DFT results

With r2SCAN+U, we obtain for Cs1 O16 P5 V2 (space group No. 7) an electrons per atom (filled shells, Cs 5p) of 6.0, a band centre from the valence band top (filled shells, Cs 5p) of -7.26 eV, an electrons per atom (filled shells, V 3d) of 3.0, a band centre from the valence band top (filled shells, V 3d) of -2.27 eV, an electrons per atom (filled shells, P 3p) of 1.1 and a band centre from the valence band top (filled shells, P 3p) of -7.15 eV.